Within hybrid DFT (HSE06), Mg on Zn's site next to a vacancy of Zn in wurtzite ZnO [P63mc] (charge +1, spin 3/2, about Cs symmetry, nucleus: Zn with 4 O at 1.94 to 2.00 Å, 2.0 Å from the atom with the most spin, mean of 2 alike, the higher in isotropic coupling's size of 2 such) is found to have a quadrupole coupling eQVzz/h of ⁶⁷Zn of 16.8 MHz, a field-gradient asymmetry η of 0.29, a net spin on the atom (in its Voronoi cell) of 0.005 electrons, a net s spin on the atom (in its PAW sphere) of -0.005 electrons, a net p spin on the atom (in its PAW sphere) of -0.006 electrons and a net d spin on the atom (in its PAW sphere) of 0.017 electrons.
The O_i-H_i associate in InGaZnO4 [#10] (Ga and Zn ordered in rows, charge 0, spin 1/2, about C1 symmetry, nucleus: Zn with 5 O at 1.96 to 2.05 Å, 2.05 Å from the atom with the most spin) was studied in r²SCAN on HSE06 geometries (remark: this charge is never the stable one), where its quadrupole coupling eQVzz/h of ⁶⁷Zn equals -15.7 MHz and its net spin on the atom (in its Voronoi cell) equals 0.004 electrons.
The Zn_Si-B_Si associate in diamond cubic Si [#227] (charge 0, spin 1/2, about Cs symmetry, nucleus: Zn with 3 Si at 2.34 to 2.42 Å, part of the defect, 2.42 Å from the atom with the most spin) was studied in PBEsol on HSE06 geometries (remark: the ground state is unsure; probably depends on the cell's size), where its quadrupole coupling eQVzz/h of ⁶⁷Zn equals 48.7 MHz and its net spin on the atom (in its Voronoi cell) equals 0.079 electrons.
Within DD-PBE0 on HSE06 geometries, the H_i-Zn_In associate in bixbyite In2O3 (charge +1, spin 1/2, on the In site with 6 O at a mean 2.19 Å, about C1 symmetry, nucleus: Zn with 4 O at 1.97 to 2.12 Å, part of the defect, 2.61 Å from the atom with the most spin) is found to have a quadrupole coupling eQVzz/h of ⁶⁷Zn of -10.5 MHz and a net spin on the atom (in its Voronoi cell) of 0.003 electrons.
Within PBEsol on HSE06 geometries, Zn_Ga in beta-Ga2O3 [#12] (charge +1, spin 1, on the Ga site with 4 O at a mean 1.84 Å, about Cs symmetry, nucleus: Zn with 4 O at 1.85 to 2.01 Å, part of the defect, 2.01 Å from the atom with the most spin) is found to have a quadrupole coupling eQVzz/h of ⁶⁷Zn of -25.8 MHz and a net spin on the atom (in its Voronoi cell) of 0.028 electrons.